Simulation summary

formula, symmetry, method, lattice constant a [Å], lattice constant c [Å], density [g/cm³], mean distance to the nearest neighbour [Å], shortest distance between two atoms [Å]
rhombohedral Ta6V7, R-3m, r2SCAN, 5.014, 27.91, 11.82, 2.625, 2.492